Simulation summary

CH3C(CH)(CH3)N adsorbed on Si-terminated hexagonal MoSi2(10-11)
functional: r²SCAN+rVV10//rev-vdW-DF2
remark: the same calculation in rev-vdW-DF2 missed its lab check
energy of formation from CH$_4$(g), NH$_3$(g) and H$_2$(g): 2.84 eV

CHCH2OH adsorbed on Ru(0001)
functional: RPBE//rev-vdW-DF2
remark: the same calculation in rev-vdW-DF2 missed its lab check
energy of formation from CH$_4$(g), H$_2$O(g) and H$_2$(g): 2.79 eV

ZnF_ads on tungsten (110)
functional: RPBE//rev-vdW-DF2
remark: the same calculation in rev-vdW-DF2 missed its lab check; some starts fell apart, so it may be short-lived
reaction energy of formation from solid zinc, gaseous HF and gaseous H$_2$: -1.07 eV

adsorbed cyclo[C(CHCH$_3$)CCCHCH] on the Si-terminated NiSi$_2$(111) surface
functional: rev-vdW-DF2
remark: this method missed its lab check
formation energy w.r.t. CH$_4$(g) + H$_2$(g): 7.56 eV

Ta((CH3)3CN)(N(CH3)2)2 adsorbed on N-terminated ε-TaN(10-11)
functional: optB88-vdW//rev-vdW-DF2
remark: the same calculation in rev-vdW-DF2 missed its lab check
E$_f$ (vs. Ta(s), CH$_4$(g), NH$_3$(g), H$_2$(g)): 1.20 eV

adsorbed Ir atom on C-covered Ir(111) (C coverage 3.9 nm⁻²), cell cross-section 1.03 nm^2
functional: rev-vdW-DF2
remark: this method missed its lab check on clean surfaces; the search may have missed a lower arrangement of the layer
E$_{form}$ relative to bulk Ir: 1.71 eV
E$_{ads}$ − E$_{ads}$(clean surface), positive if weaker: -0.12 eV

interstitial Cl in amorphous In-Ga-Zn oxide (In:Ga:Zn = 3:1:1), at a site where it rests at charge -1 as a chloride ion, with Cl bonded to In at 2.60 Å, In at 2.76 Å, In at 2.80 Å, In at 2.91 Å, Fermi level at the conduction band minimum, against ½Cl2
functional: DD-PBE0
remark: a learned potential made the glass; not checked against measurements; one site in one model
formation energy in charge state -1: -0.79 eV

O$_2$ as a molecular interstitial in an amorphous oxide with cation composition In:Ga = 1:2, vs. gas-phase O$_2$, Fermi level set to the CB edge, site by a void, relaxed structure for q = 0: triplet O$_2$, zero metal coordination on each O
functional: HSE06 (relaxed in HSE06)
remark: a learned potential made the glass; not checked against measurements, and a related check on crystals missed; without dispersion; one site in one model
formation energy in charge state 0: 1.45 eV
formation energy in charge state -1: 0.28 eV

CCC adsorbed on Si-terminated ZrSi2(021) (axes c < a < b)
functional: rev-vdW-DF2
remark: this method missed its lab check
formation energy w.r.t. CH$_4$(g) + H$_2$(g): 4.61 eV

absorbed moisture (a single H2O, molecular or as two -OH groups) in low-density amorphous InGaZnO$_4$ at 5.53 g/cc, mean over sites beside voids, Fermi level at the conduction band minimum, against water vapour
functional: DD-PBE0
remark: a learned potential made the glass; not checked against measurements, and a related check on crystals missed; without dispersion
formation energy (charge 0, as two hydroxyls): -1.12 eV
formation energy (charge 0, as a whole molecule): -0.73 eV

TiI₂/C54-TiSi₂(131) (Si/Ti-terminated, axis convention a < b < c)
functional: RPBE//rev-vdW-DF2
remark: the same calculation in rev-vdW-DF2 missed its lab check
reaction energy of formation from solid titanium, gaseous HI and gaseous H$_2$: -4.37 eV

an O vacancy near the interface of Hf0.5Zr0.5O2/SiO2 on Si(001), 0.9 Å into the amorphous Hf0.5Zr0.5O2 from interface 3, the second interface of SiO2 with Hf0.5Zr0.5O2, at a site bonded to 1 Si + 2 Zr, Fermi level at the VBM of Si, against O2 molecules
functional: HISS
remark: one site in one model; not checked against measurements
defect formation energy in charge state +1: 6.45 eV
defect formation energy in charge state 0: 6.36 eV
defect formation energy in charge state -1: 7.91 eV